GW (G0W0@r2SCAN) run on Li₃VS₄ (space group Pmn2₁) finished: theoretical VBM–CBM gap = 3.16 eV